[DFT-PBE] CsGaS2-mC16 (C2/c), +1% uniaxial strain along [010]: strain energy per atom = 0.066 meV atom⁻¹, uniaxial stress (tension positive) = 0.145 GPa